Calculated properties

Q: What does RPBE give for the Si adatom on the Si-terminated (101) surface of C11b WSi$_{2}$ (bulk-truncated surface, most stable termination) (remark: not checked against measurements; this ideal face wouldn't be stable in equilibrium; may not be converged with the cell's size)?
A: The 300 °C effective formation energy referred to the bulk crystal at stoichiometry is -0.44 eV.